First-principles data

amorphous InGaZnO4 (cooled at 270 K/ps), O atom (of a hydroxyl; neighbours Zn at 2.08 Å (which has 4 O), In at 2.22 Å (6 O), In at 2.25 Å (6 O); H at 0.971 Å; 0.97 Å from the defect) at interstitial H (charge +1; as a hydroxyl; nearest metals In at 2.7 Å, Zn at 2.8 Å, In at 2.8 Å, In at 3.1 Å and In at 3.1 Å), 1 eV broadening, energy scale calibrated to ZnO's measured peak by r²SCAN with half a core hole (remark: not checked against measurements; a learned potential made the glass; includes a lasting rearrangement of the glass) -> O K-edge absorption cross section at the 1st of 2 peaks 1.41 Mb, cross section at the 2nd of 2 maxima in the O K-edge NEXAFS 0.44 Mb